formula  space group  system  method  remark  result  experiment
Ba2CaWO6  I4/m  neutral O vacancy (6-fold site), 30-atom cell  r²SCAN  -  largest spin moment on one atom 0.010 μB  -
Pt3 S2 Se4  -  2D form  PBEsol  -  lattice constant a 3.640 Å; lattice constant b 18.93 Å; mean distance to the nearest neighbour 2.442 Å; height between the outermost atoms 2.631 Å; mean distance from S to its 3 nearest neighbours 2.392 Å  -
monoclinic Ga1 Sb1 Se2 Te1  C2/m  2D form, 1 monolayer  PBE+D3(BJ)  -  mean distance to the nearest neighbour 2.698 Å; height between the outermost atoms 6.956 Å; lattice constant a 3.881 Å; lattice constant b 6.886 Å  -
monoclinic Al1 Cu3 In2 O6(100) slab  C2/m  t_film = 15.2 Å  r2SCAN+rVV10  -  calculated smallest direct gap 0.949 eV  -
orthorhombic CaCl₂  Pnnm  -  r²SCAN  -  calculated smallest direct gap 6.066 eV  band gap 10.5 eV (single crystal, XPS and quantum yield)
monoclinic S5 Se1 Sn3  Cm  As substituting for S (As_S) (site 5 of 5), As doping level: 20%  PBE+D3(BJ)  -  lattice constant a 12.67 Å; lattice constant b 3.711 Å; lattice constant c 8.629 Å; mean distance from the doped site to its 3 nearest neighbours 2.761 Å; change in volume per atom -3.386 %  -
LiBeAs  -  (100) film, about 9 Å thick (on the ordered crystal's own axes), with Ag for the outermost Li  HSE06@PBE  -  calculated band gap 1.04 eV  -
monoclinic N5 Ti3 Zr2(100) slab  C2/m  t_film = 13.5 Å  PBE  -  work function 3.62 eV  -
rhombohedral B1 In1 P2(112̄0) slab  R3m  t_film = 5.4 Å  PBE  -  ionization potential 4.26 eV  -
tetragonal Ba1 Hf2 O6 Sr1  I4̄2m  -  PBE  -  lattice constant a 5.869 Å; lattice constant c 8.400 Å; density 7.782 g/cm³; mean distance to the nearest neighbour 2.228 Å; shortest distance between two atoms 2.100 Å  -
hexagonal Co1 Mn1(112̄0) slab  P6̄m2  t_film = 3.7 Å  PBEsol  doubtful  surface energy 3.67 J/m2  -
B3NP2  Imm2  -  vdW-DF-cx  -  calculated band gap 0.76 eV  -
tetragonal Ba1 Cd1 F1 Sb1(100) slab  P4/nmm  t_film = 9.1 Å  RPBE  -  calculated smallest direct gap 0.806 eV  -
TaW  Cmmm  -  PBE  -  lattice constant a 3.240 Å; lattice constant b 4.616 Å; lattice constant c 4.558 Å; density 17.77 g/cm³; mean distance to the nearest neighbour 2.796 Å; shortest distance between two atoms 2.796 Å  -
B2 MgY  Pm-3m  (110) surface, 13.4 Å film  LDA  -  work function 3.92 eV  -
Ge1 O2  -  thin film exposing the (100) face, thickness t ≈ 11 Å  PBE  -  ionization potential 8.44 eV  -